Calculated properties

B2CoO4 (No. 15), spins up-up-down-down
functional: PBEsol+U
remark: doubtful: the run may have ended in a false, metastable or unconverged electronic or spin state
energy referenced to the solution from a parallel initial spin alignment: 205.9 meV per Co atom

CoIr5 (No. 38), spins up-up-down-down
functional: r2SCAN
remark: doubtful
energy referenced to the solution from a parallel initial spin alignment: 5.686 meV per Co atom

CoPd5 (No. 65), spins 120° spiral
functional: LDA
remark: doubtful
energy referenced to the solution from a parallel initial spin alignment: 130.7 meV per Co atom

Ti2Ir2CoCuAl2 (P-4m2), spins up-up-down
functional: HISS
remark: doubtful
energy referenced to the solution from a parallel initial spin alignment: 31.57 meV per Co atom

beta-Co, spins up-up-down-down
functional: r2SCAN
remark: doubtful
energy referenced to the solution from a parallel initial spin alignment: 433.1 meV per Co atom

Co4HfIn4Pt4Zr3 (No. 215), spins tetrahedral
functional: LDA
remark: doubtful
energy referenced to the solution from a parallel initial spin alignment: 13.77 meV per Co atom

Mg2CoCu3O6 (Pm), spins up-up-down
functional: r2SCAN
remark: doubtful
energy referenced to the solution from a parallel initial spin alignment: -55.66 meV per Co atom

AgCo2Cu (No. 166), spins 90° spiral
functional: PBEsol
remark: doubtful
energy referenced to the solution from a parallel initial spin alignment: 170.2 meV per Co atom

AlCo2Mo (No. 225), spins up-up-down-down
functional: LDA
remark: doubtful
energy referenced to the solution from a parallel initial spin alignment: 22.86 meV per Co atom

YCo3Ni2 (P6/mmm), spins 120° order
functional: PBEsol
remark: doubtful
energy referenced to the solution from a parallel initial spin alignment: 87.61 meV per Co atom

CoIr2Pt (No. 99), spins up-up-down-down
functional: rVV10
remark: doubtful
energy referenced to the solution from a parallel initial spin alignment: 48.99 meV per Co atom

MoCoPt2 (Pmm2), spins up-up-down-down
functional: HISS
remark: doubtful
energy referenced to the solution from a parallel initial spin alignment: -4.502 meV per Co atom

Co4Pt (No. 87), spins 120° spiral
functional: LDA
remark: doubtful
energy referenced to the solution from a parallel initial spin alignment: 108.0 meV per Co atom

Al2Co3Se6 (No. 146), spins up-up-down
functional: r2SCAN
remark: doubtful
energy referenced to the solution from a parallel initial spin alignment: -120.9 meV per Co atom

CoMo2Ti (No. 44), spins up-up-down-down
functional: r2SCAN
remark: doubtful
energy referenced to the solution from a parallel initial spin alignment: 3.852 meV per Co atom

Al2CoNi3 (No. 47), spins up-up-down
functional: MS0
remark: doubtful
energy referenced to the solution from a parallel initial spin alignment: -2.805 meV per Co atom

CoIr2Ru (No. 47), spins up-up-down
functional: LDA
remark: doubtful
energy referenced to the solution from a parallel initial spin alignment: 10.91 meV per Co atom

Co4Si (No. 87), spins up-up-down
functional: BEEF-vdW
remark: doubtful
energy referenced to the solution from a parallel initial spin alignment: 69.29 meV per Co atom

CoO (No. 216), spins up-up-down-down
functional: r2SCAN+SOC
remark: doubtful: the result may owe much to the strain of another method's geometry
energy referenced to the solution from a parallel initial spin alignment: -163.3 meV per Co atom